DFT results

| Formula | Space group | System | Method | Calculated band gap [eV] |
|---|---|---|---|---|
| AgInSnTe₄ | I-4, no. 82 | - | HSE06 hybrid DFT | 1.39 |
| fluorite-type CoSi₂ | Fm-3m, no. 225 | +6.75% shear deformation between [110] and [001] | HSE03 | 0.00 |
| Ni₃SnN | Pm-3m, no. 221 | (111) biaxial strain, ε = -1.5% | r2SCAN meta-GGA | 0.00 |
| LaPtGa₃ | Fmm2, no. 42 | - | optPBE-vdW | 0.00 |